| Crystal | Space group | System | Functional | Remark | Result |
|---|---|---|---|---|---|
| InGaZnO4 | P2/m | Mg on Zn's site next to N on O's site, with its cations ordered, on the O site with 2 Ga + 2 Zn neighbours at a mean 1.99 Å, net spin 1 μB at charge +2 and 0 μB at charge +1, in a metastable form at charge +1 | HISS | one charge is never the lowest (negative U); the pair isn't bound at some charges; this method missed its lab check | transition level ε(2+/+) measured from the VBM 2.06 eV; transition level ε(2+/+) measured down from the CBM 1.98 eV |
| CdTe | - | Al<sub>i</sub> | HSE06 hybrid DFT | a lower state may be missing; spin-orbit coupling matters here, and is left out; the guest may have taken a host atom's site; this method missed its lab check | transition level ε(3+/+) measured from the VBM 0.89 eV; transition level ε(3+/+) measured down from the CBM 0.68 eV |
| theta-Al<sub>2</sub>O<sub>3</sub> | C2/m | (Hf<sub>Al</sub> + Si<sub>Al</sub>) complex, most stable geometry for each charge state | r2SCAN meta-GGA | not checked against measurements | transition level ε(-/2-) measured from the VBM 5.51 eV; pressure coefficient of the (-1/-2) charge transition level with respect to the valence band edge 11 meV/GPa; d[E<sub>C</sub> − ε(-1/-2)]/dP 33 meV/GPa |
| ordered Hf<sub>0.5</sub>Zr<sub>0.5</sub>O<sub>2</sub> | Pc | Sc<sub>Hf</sub>, total spin moment of 2 μB in the +1 charge state and 1 μB in the 0 charge state | DD-r2SCAN | the same atoms are lower as another defect; the host itself traps this carrier about as well | transition level ε(+/0) measured from the VBM 0.91 eV; transition level ε(+/0) measured down from the CBM 5.42 eV |